First-principles data

formula	symmetry	case	functional	remark	result	experiment
TiSn3SAsSe6	Pm, monoclinic	intermediate defect pair	HSE06+D3(BJ)	-	density of states within about 0.4 eV of the Fermi level 0.181 states/eV per atom	-
stephanite (Ag5SbS4)	-	Ti_Sb defect, 1 of 4 replaced	PBEsol	-	net spin moment of the cell 1 μB; largest spin moment on one atom 0.487 μB	-
MnSnSb2O8	Cmmm	-	PET-OMat-S (machine-learned potential)	not the ground state	volume 12 Å³ per atom	-
YAlO3	Pnma	Pb substituting for Al, 1 in 8	PBEsol	-	net spin moment of the cell 1 μB; largest spin moment on one atom 0.206 μB	-
ZrTiS2Se2	P2/m	-	LDA	-	density of states within about 0.2 eV of the Fermi level 0.148 states/eV per atom	-
wurtzite MgTe	-	-	WC	-	computed widest gap near the Fermi level 2.494 eV; computed gap between filled and empty levels 2.494 eV	band gap = 3.49 eV (β, wurtzite, direct)
Ti2Mo6CN3	C2	neutral O interstitial, 36-atom cell	HSE06	-	density of states within about 0.4 eV of the Fermi level 0.344 states/eV per atom	-
Mg2Nb2O7	C2/m, monoclinic	-	HSE06	-	formation energy -2.8 eV per atom	-
Fe2Pt3Ni3	F222, orthorhombic	neutral V_Pt defect (next to 4 Fe, 6 Ni and 2 Pt), 32-atom supercell, referenced to the pure elements	r²SCAN+rVV10	-	formation energy 2.3 eV	-
AcOH	F-43m	(110) surface, 6.2 Å film	HSE06	-	computed band gap 3.9 eV	-
tetragonal KNbO3	-	Co_Nb defect, dopant: Co, 16.7%	revM06	-	net spin moment of the cell 2 μB; largest spin moment on one atom 1.180 μB	-
BaHfS3	Cmcm, orthorhombic	neutral V_Ba defect, 30-atom supercell, referenced to the pure elements	rSCAN	doubtful: it includes the strain energy of another functional's geometry	formation energy 6.8 eV	-
Ti2MoRh	Fm-3m, cubic	-	PBEsol	-	density of states within about 0.4 eV of the Fermi level 0.792 states/eV per atom	-
Rb2PdBrCl2I	Amm2, orthorhombic	-	PBEsol	-	shear modulus (Hill average) 6.75 GPa; Young's modulus (Hill average) 16.88 GPa; highest zone-centre vibration of the computed cell 325.5 cm⁻¹; energy of mixing from Rb2PdCl3I and Rb2PdBr3I in the Amm2 structure -0.526 meV/atom; Poisson's ratio (Hill average) 0.250; longitudinal speed of sound in a polycrystal 2.304 km/s	-
ordered Cd0.4Zn0.6S0.4Te0.6	R3m, rhombohedral	(11-20) surface plane, t_film = 4.2 Å	HSE06	-	computed smallest direct gap 3.121 eV	-
MgPt6Bi	P4/mmm	Ag substituting for Pt (next to 4 Mg and 8 Pt), 1 in 24	r²SCAN+rVV10	-	density of states within about 0.4 eV of the Fermi level 0.441 states/eV per atom	-
VMn3Te8	R-3m, rhombohedral	freestanding sheet, 1 monolayer	PBEsol+DMFT	-	largest lasting moment of a d shell in the paramagnet 3.186 μB; largest instantaneous moment of a d shell 3.401 μB	-
NbWNi2Ge2	Pmn2_1, orthorhombic	-	r²SCAN-L	doubtful: it includes the strain energy of another functional's geometry	formation energy -0.2 eV per atom	-
RbAgH2Br4	I222, orthorhombic	(010) surface plane, t_film = 12.1 Å	HSE06	-	ionization potential 6.8 eV	-
CoNi3Al3	Imm2, orthorhombic	(100) surface plane, t_film = 5.3 Å	HSE06	doubtful: the cells may be in different spin or electronic states, so their differences needn't come from the stated change	work function 4.1 eV	-
Sc3MgO	Pm-3m	-	SevenNet-l3i5 (machine-learned potential)	-	longitudinal speed of sound in a polycrystal 6.836 km/s; transverse speed of sound in a polycrystal 3.400 km/s; elastic Debye temperature 433.1 K	-
MgMnZn6	Amm2, orthorhombic	(010) surface plane, t_film = 12.4 Å	PBEsol	-	work function 3.9 eV	-
WMoCrC3	P3m1, trigonal	neutral V_Mo defect, 24-site supercell	r²SCAN	doubtful: the average over energy may be far from the value at the Fermi level itself, and can even change the other way	density of states within about 0.4 eV of the Fermi level 0.298 states/eV per atom	-
WMoC	Pca21	(100) surface, 12.1 Å film	PBEsol	-	work function 4.3 eV	-